DFT results

DFT-PBEsol run on Ti2WNiSi4 in Pm, ε_biax = +2.4% in the (001) plane finished: a = 4.957 Å, b = 3.786 Å, lattice constant c = 6.017 Å, ρ_calc = 6.728 g/cc, average nearest-neighbor distance = 2.407 Å, minimum first-shell distance around W = 2.571 Å
DFT-PBE run on WMoO6 in P4/nmm (remark: without LO-TO splitting) finished: highest Γ-point phonon frequency = 1019 1/cm
HSE06@PBE run on LiAlH4 in P-43m, +0.75% biaxial strain in the (110) plane finished: calculated bandgap energy = 4.92 eV
GW (G0W0@PBE) run on zirconium(IV) oxide in P4_2/nmc finished: calculated bandgap energy = 5.54 eV; vs experiment: band gap 5.8 eV (tetragonal)
HSE06@PBE run on Ta2NbAsO10 in Amm2, ε_biax = +3% in the (001) plane finished: calculated direct band gap = 4.516 eV
DFT-PBEsol run on tetragonal PbTiO3 in P4mm, -1% biaxial strain in the (001) plane finished: total (electronic + ionic) dielectric constant = 51.0; vs experiment: unstrained PbTiO3 (tetragonal perovskite, P4mm): static permittivity 200 (298 K)
DFT-PBE run on Heusler Co2MnGa in Fm-3m finished: magnetic moment = 1.03 μB/atom; vs experiment: saturation moment per atom 1.01 μB (cubic Heusler)
DFT (LDA) run on Rb2KAsF6 in Fm-3m, +1.5% shear strain between [001] and [110] (remark: doubtful) finished: hole effective mass (harmonic mean over directions) = 1.849 m₀
DFT-PBEsol run on nitratine (NaNO3) in R-3c, +1.5% biaxial strain in the (0001) plane, other dimensions held finished: average nearest-neighbor distance = 1.495 Å, minimum first-shell distance around O = 1.262 Å, longest O bond length in the first coordination shell = 1.262 Å
PET-OMat-S (machine-learned potential) run on Pd2AuIn2 in P3m1 (remark: without LO-TO splitting) finished: highest Γ-point phonon frequency = 189 1/cm
PET-OMat-S (machine-learned potential) run on Cd2MgZnTe4 in Aem2 finished: transverse wave speed c_T in a polycrystalline solid = 1.701 km/s, Debye temperature from elastic wave velocities = 174.9 K
DFT (r2SCAN) run on beta-TaNO, ε_[001] = -1.2%, uniaxial finished: longest Ta bond length in the first coordination shell = 2.157 Å, ⟨ε_⊥⟩ = 0.282 %